- a single Ge adatom on bare cubic TaN(100), distorted: rev-vdW-DF2 (remark: a soft, vacancy-free slab, unlike the real crystal) distance to the closest N atom at the energetically most favorable site 2.03 Å, Δz from the clean surface's topmost atom, at the most stable binding site 1.48 Å, Bader charge in the most favourable adsorption site -0.15 e, Hirshfeld spin moment (absolute value) of the adsorbed atom at its global-minimum adsorption site 0.00 μB